Simulation summary

4H-SiC, Mg–B complex (Mg_Si–B_Si), both defects at cubic (k) sites of the Si sublattice, net magnetic moment 2 μB when the charge is +1 and 3 μB when it is 0 by HSE06 + one-dimensional multiphonon theory (remark: the spin is unsure; a lower electronic state was found; from an extrapolated curve; other routes probably dominate; such values missed their lab check badly, and real capture can be far faster) -> electron capture cross section by direct multiphonon emission at room temperature for the defect in charge state +1 1.2e-15 cm², electron capture cross section by direct multiphonon emission at 150 K for the defect in charge state +1 1.4e-15 cm², electron capture cross section by direct multiphonon emission at 450 K for the defect in charge state +1 1.2e-15 cm², direct multiphonon electron capture coefficient at room temperature for the defect in charge state +1 2.3e-08 cm³/s, activation energy of the electron capture cross-section near 300 K, charge state +1 0.00 eV